First-principles data

transition-state theory on r2SCAN+rVV10 gives the reaction C (second layer) + Si (top layer) → C (top layer) + Si (second layer) (direct exchange between the top two layers; the two bonded atoms swap places directly, with no adatom or vacancy to help) on Cl-terminated Si(001)-(2×1) (2.36 nm² slab cell) (remark: not checked against measurements) a log10 of the rate constant of crossing the barrier in s⁻¹ (400 °C) of -10.2, a log10 of the rate constant of crossing the barrier in s⁻¹ (600 °C) of -4.7, a log10 of the rate constant of crossing the barrier in s⁻¹ (800 °C) of -1.3 and a log10 of the rate constant of crossing the barrier in s⁻¹ (1000 °C) of 1.0. PBEsol ΔSCF on r2SCAN+rVV10 geometries predicts that a C atom (in CO; bonded to O, and to Ru of the surface) of reacted COS (split into CO (on Ru) and S (on Ru)) on clean Ru(0001) (coverage = 0.99/nm2) (remark: its lab check passed, but had no case like this; other products may be lower) has a core-level C 1s binding energy (from the Fermi level, calibrated to one measured line) of 285.64 eV. r2SCAN predicts that a peroxide O-O dimer (self-trapped holes, defect charge +2) in amorphous Ga-Zn-O (1:5 Ga:Zn) (on atoms up to a few Å from an O site at the VB top, whose original bonds to Zn measured 1.91, 1.92, 2.06 and 2.08 Å) (remark: a learned potential made the glass; not checked against measurements, and a related check on crystals missed; one site in one model; the holes would rather be in the valence band) has a transition level below conduction band (+2/0) of 1.85 eV and a transition level above valence band (+2/0) of -0.55 eV. r2SCAN+rVV10 gives SiH3(NMe2) adsorbed on TiN(111), with a full layer of O in the places of the next N, and H on one O in three (coverage 1.08 per nm², intact) (remark: an idealized termination) a net Bader charge on the adsorbate of 0.12 e and a work function change on adsorption of -0.52 eV. rev-vdW-DF2 predicts that the reaction Mo((CH3)3CN)2(N(CH3)2)2* → Mo(CH3C(CH2)(CH3)N)((CH3)3CN)(N(CH3)2)2* + H* on Mo(110) precovered with 1.7 N(CH3)2 per nm² (simulation cell of 1.75 nm² in the surface plane) has a C-H distance in the transition state (breaking bond) of 1.55 Å, a magnitude of the transition state's imaginary frequency (rigid slab) of 1091 cm-1, a net Bader charge on the adsorbate in the transition state of -1.73 e and a zero-point correction to the forward barrier of -0.17 eV. r2SCAN predicts that polar Pca2₁ Hf₀.₅Zr₀.₅O₂ containing Ga on 6.25% of cation sites together with compensating O-site vacancies on 1.56% of O sites (zero pressure, single Hf₁₅Zr₁₅Ga₂O₆₃ SQS realization, uniform (no nucleation or domain walls) switching via Pbcm with through-plane O displacement past the cations) (remark: not checked against measurements) has a switching barrier of 153.0 meV per formula unit, an energy of the reversed state relative to the start, with the dopants left in place of 7.2 meV per formula unit and a spontaneous polarization (half the charge switched along c) of 72.7 μC/cm². r2SCAN gives an O atom (bonded to 1 In and 2 Ga; 2.76 Å from the defect) at interstitial H (charge +1; as a hydroxyl; nearest metals Ga at 2.4 Å, In at 2.6 Å, In at 2.6 Å, In at 2.9 Å and In at 3.2 Å) in non-crystalline In-Ga oxide of metal composition In:Ga = 1:1 (remark: not checked against measurements; a learned potential made the glass; without the cell's charged background, about 0.2 eV higher per unit of positive charge; with the core hole its sign may differ) an initial-state O 1s binding-energy shift (relative to its element's mean in the defect-free film) of 0.00 eV and an initial-state O 1s binding-energy shift (relative to the same atom without the defect) of 0.02 eV. RPBE gives 6-atom titanium cluster on the (111) surface of iridium (lowest-energy geometry found, no chemical reaction with the support) (remark: the same calculation in r2SCAN+rVV10 missed its lab check; a larger cell may hold a lower, longer shape) a binding energy per atom against isolated adatoms (positive if bound) of -0.50 eV, an energy to detach one atom as an isolated adatom of -0.64 eV, an energy per atom relative to the bulk metal of -0.78 eV, a binding energy per atom against free atoms (positive if bound) of 5.59 eV, an energy to split into adsorbed clusters of 4 and 2 atoms of -1.09 eV and an energy to split into adsorbed clusters of 3 and 3 atoms of -1.31 eV. r2SCAN+rVV10 predicts that CO on the bare Y₂O₃(111) surface, bixbyite structure (undissociated, 0.52 molecules/nm²) has a deformation energy of the surface of 0.02 eV, a deformation energy of the adsorbate of 0.00 eV, an interaction energy of the deformed adsorbate and surface of -0.52 eV, a nonlocal dispersion term of the adsorption energy of -0.11 eV, a zero-point energy change on adsorption of 0.04 eV and a highest harmonic wavenumber of the adsorbate of 2162 cm-1. r2SCAN+rVV10 gives polar orthorhombic (Pca21) ZrO2 with La on 6.25% of the cation sites and H on 3.12% of the anion sites (stress-free, one quasi-random Zr30La2O62H2 cell) an effective coordination number of H of 2.9 and a mean bond length of H of 2.113 Å. r2SCAN+rVV10//rev-vdW-DF2 gives SiF/TaSi₂(101̄2) adlayer system with Si termination (simulation cell of 1.53 nm² in the surface plane) (remark: not checked against measurements; the surface itself rearranges) a mean formation energy per adsorbate (11.8 per nm², against HF(g), SiH4(g) and H2(g)) of -1.33 eV and a mean formation energy per adsorbate (13.1 per nm², against HF(g), SiH4(g) and H2(g)) of -1.23 eV. HSE06 ΔSCF on r2SCAN geometries gives the (C_Ge–Hᵢ) defect complex in diamond-cubic germanium (Fd3̄m, No. 227) (at the measured lattice, charge -1, atom: Ge with 3 Ge at 2.47 Å and 1 C at 3.17 Å, 2.1 Å from the defect) (remark: such values missed their lab check; one k-point can split like atoms by about 0.3 eV) a core-level Ge 2p binding-energy shift (relative to the perfect crystal) of -1.02 eV. RPBE//rev-vdW-DF2 gives HCO(ads) → CO(ads) + H(ads) on the Co(0001) surface (remark: not checked against measurements) a reaction energy (each species adsorbed separately) of -1.19 eV. RPBE on r2SCAN geometries predicts that Co_Ta in TaN (tantalum mononitride) (P6̄m2, No. 187) (remark: not checked against measurements) has a solution energy (against bulk Co and bulk Ta) of 3.16 eV. r2SCAN gives Re_Ga in hexagonal gallium(III) nitride (energetically preferred configuration in each charge state) (remark: not checked against measurements) a relaxation volume (charge +1, Fermi level at the valence band top) of 4.6 Å³, a relaxation volume (charge +1, Fermi level at the conduction band bottom) of 10.3 Å³, a slope of the formation energy with tensile biaxial strain in the (001) plane (charge +1, Fermi level at the valence band top) of -149 meV/%, a slope of the formation energy with tensile strain under uniaxial stress along [100] (charge +1, Fermi level at the valence band top, minimum over orientations) of -59 meV/% and a slope of the formation energy with tensile strain under uniaxial stress along [100] (charge +1, Fermi level at the valence band top, maximum over orientations) of -46 meV/%. r2SCAN+rVV10 gives P21/c monoclinic ZrO₂ with 6.25% Gd and 3.12% Ge cation-site substitution and 1.56% compensating O-site vacancies (zero stress, one Zr₂₉Gd₂GeO₆₃ special quasirandom structure (SQS)) a density of 5.908 g/cm³ and an effective polar phonon frequency of 341 cm-1.